## (101)-oriented alpha-cristobalite SiO2 with 4.9 Q3 Si-OH surface sites per nm², band of the Ru-C stretch of C bonded to O and Ru (one mode per cell) at the reacting site after the step O-Ru(C5H5)(CO)2* + H2O → O-Ru(OH)(CO)2* + CpH (earlier: RuCpEt(CO)2 binds at O-H and loses Et as C2H6), A_cell = 1.6 nm²
rev-vdW-DF2 results
remark: the product may have lower forms
mean bond distance of the stretching bonds: 1.800 Å